Simulation summary

* FeCoNi2 (space group Fm-3m): PBE net magnetization 1.42 μB/atom
* NbZrHfVO8 (space group I-4, No. 82), P = 1.5 GPa: AM05 net magnetization 0.17 μB/atom
* α-MnTe, +2.4% biaxial strain parallel to (0001), zero out-of-plane strain: LDA net magnetization 0.00 μB/atom
* La2Co3 (space group Cmce): r²SCAN net magnetization 0.65 μB/atom
* TiFeCu2Se4 (space group I-42m, No. 121): r²SCAN net magnetization 0.00 μB/atom
* TiVHfO6 (space group P3m1, No. 156): r²SCAN net magnetization 0.11 μB/atom
* SnLi2Mn (space group Fm-3m, No. 225): LAK net magnetization 1.18 μB/atom
* Sr2Mn2Pb (space group Pbam): PBE net magnetization 0.00 μB/atom
* IrCoAgAl (space group F-43m): RPBE net magnetization 0.36 μB/atom
* SnFeCu2S4 (space group Fmm2, No. 42), +3% biaxial strain parallel to (001), zero out-of-plane strain: PBE net magnetization 0.00 μB/atom
* Bi2In2Pd3Co3 (space group Pmm2, No. 25): PBEsol net magnetization 0.27 μB/atom
* NbTiO4 (space group Pc): PBE net magnetization 0.16 μB/atom
* FeGe2 (space group Fmmm), -2% biaxial strain in the (110) plane: RPBE net magnetization 0.00 μB/atom
* TmSb (space group Fm-3m, No. 225): r²SCAN net magnetization 0.85 μB/atom
* Sr3HfMn2O9 (space group P-3m1): r²SCAN net magnetization 0.00 μB/atom
* VWO4 (space group Cmmm, No. 65): PBE net magnetization 0.35 μB/atom